- low-density non-crystalline InGaZnO4 (mass density 5.53 g/cm³), O atom (bonded to 1 In and 2 Ga; 2.86 Å from the defect) at an O vacancy with one H 3.2 Å away (charge -1; as H on metal; the missing O was bonded to 3 In and 1 Ga; the metals nearest to the vacant site are Zn at 1.4 Å, In at 1.8 Å, In at 2.3 Å, Ga at 3.0 Å and Ga at 3.5 Å): r2SCAN (remark: such values missed their lab check; a learned potential made the glass; metals trap two of the electrons, and in HSE06 such forms are almost never as stable as charge +1; includes a lasting rearrangement of the glass) C_Q(¹⁷O) 3.61 MHz, EFG asymmetry parameter η 0.44
- AlH(CH3) adsorbed on Al/Ir-terminated IrAl(110) precovered with 3.9 Al per nm², 1.02 nm² cell: rev-vdW-DF2 (remark: this method missed its lab check on clean surfaces; an adsorbed state may be short-lived) formation energy from bulk Al and gaseous CH4 -0.72 eV
- Zr impurity at the Sigma 3 (112) symmetric tilt boundary about [1-10] in bcc W, substituting on the most open W site, one solute atom per 0.74 nm²: r2SCAN (remark: this method missed its lab check) energy of the segregated solute minus that of the solute on a substitutional site in bulk W -0.07 eV
- junction of two (111)-oriented face-centered cubic rhodium crystals separated by 4 atomic planes of (110)-oriented body-centered cubic niobium, listed from the bottom up, matched at 11:9:11 surface cells, strained by up to 0.4%, each crystal's close-packed rows turned from the last one's by 5° then 5°, the two leads aligned: PBEsol (remark: the same calculation in r2SCAN missed its lab check; an idealized interface) work of adhesion between the niobium and the upper rhodium 5.33 J m⁻²
- a-SiO2 slab carrying 1.4 free OH per nm² of surface, etch step (*O)SiF3 + HF(g) + NH3(g) → *OH + NH3(g) + SiF4(g) (HF breaking the last Si-O back bond, with NH3 as the proton's relay; once the site has reacted with 2 HF), at the Si that starts bonded to F at 1.56, F at 1.57, F at 1.58 and O at 1.59 Å, whose 1.59 Å bond breaks, 1.45 nm² cell: r2SCAN+rVV10 (remark: this method missed its lab check on barriers; a barrierless path may exist; a higher saddle may lie on the way; one patch of a glass that a learned potential made; one site of one small amorphous model; the product is barely a minimum; the saddle covers only a later part of the step; the saddle covers only part of the step; the surface is metastable, as it has a lower form) energy barrier for the back reaction from the adsorbed product complex 0.01 eV
- Ruddlesden-Popper Ba4Hf3O10, (001) film at +2% biaxial strain, space group Cmce: LDA (remark: not checked against measurements; functionals give different space groups) computed band gap 3.39 eV
- A-lanthanum oxide, Sb substitutional on La, charge +1, spin 1/2, about C3v symmetry, nucleus: La with 7 O at 2.34 to 2.66 Å, 3.65 Å from the atom with the most spin, mean of 3 alike: r2SCAN on HSE06 geometries (remark: this charge is never the stable one; the isotropic part lacks core polarization) ¹³⁹La isotropic hyperfine coupling constant 8.77 MHz, axial component T of the ¹³⁹La A-tensor (A∥ = a_iso + 2T) 0.91 MHz
- clean Si(111)(2×2) with adatoms, band of the Si-Si stretch of SiH bonded to two Cl and Si (mixed with the symmetric Si-Cl stretch of Cl bonded to Si; motion of the slab's own bonds; one mode per cell) at the reacting site after the step SiH2Cl2(g) → SiHCl2* + H* (at an adatom and the nearest rest atom (bare Si and bare Si)), 1.5 nm² cell: rev-vdW-DF2 (remark: not checked against measurements; the product may have lower forms; less sure, as it couples to atoms that were held) I_IR per cell (E ⊥ surface) 16 km/mol
- aqueous reaction of water with the InP model cluster In(OH)2(H2O)-PH2 that breaks the In–P bond, no further explicit waters, etchant at 1 mol/L, hydrolysis: ωB97M-V/C-PCM//B3LYP-D4 (remark: this method missed its lab check; the metal has fewer neighbors than in many solids, so may react far more easily than its film; the metal may hold too few waters; ωB97M-V's barriers on metals are below measured ones) ΔG‡(25 °C, largest rise from reactants or any earlier minimum) 106.4 kJ mol⁻¹, log10 k (Eyring, per bond, k in s⁻¹, 25 °C, pure water) -5.8
- O-deficient site (V_O) with 2 H added, close to the monoclinic HfO2(001)/a-SiO2 interface, 6.2 Å into the amorphous SiO2 from interface 1: HISS (remark: one site in one model; includes a wider rearrangement of the stack; the passivant doesn't stay bonded at the defect; an unsure charge correction; not checked against measurements) binding energy (positive if bound) relative to 2 free H atoms (Fermi level at the VBM of monoclinic HfO2) 11.22 eV, binding energy (positive if bound) relative to 2 free H atoms (Fermi level at mid-gap of monoclinic HfO2) 4.70 eV
- B diffusion along the coincidence interface of Cu(111) with Ta-terminated WC-type TaN(0001), matched at 4:3 surface cells, rotated by 30°, TaN strained by -0.6% and -0.6%: RPBE (remark: the same calculation in r2SCAN missed its lab check; an idealized interface; may depend on the cell's width) activation energy Q for diffusion parallel to [-101], incl. any defect formation 0.29 eV, activation energy Q for diffusion parallel to [1-21], incl. any defect formation 0.29 eV, activation energy difference relative to bulk diffusion, along the easiest direction -0.59 eV, segregation-corrected activation energy difference, Q_gb + E_seg − Q_bulk (easiest direction) -2.02 eV
- interstitial O near the interface of SiO2 on Si3N4, 3.0 Å into the amorphous SiO2 from interface 1, bonded to 2 Si at charge 0, bonded to 2 Si at charge -2: HSE06 (remark: one site in one model; the defect moves or rebonds away from this site; not converged with the cell's size; its depth differs with its charge; this method missed its lab check) effective Hubbard correlation energy U of the defect at charge -1 -0.12 eV